Simulation summary

CoFe2 [Fmmm], (001) biaxial strain, ε = -1% by MACE-MPA-0 (machine-learned potential) -> total energy per atom referenced to zero strain 2.976 meV per atom, mean biaxial stress (tension positive) -4.136 GPa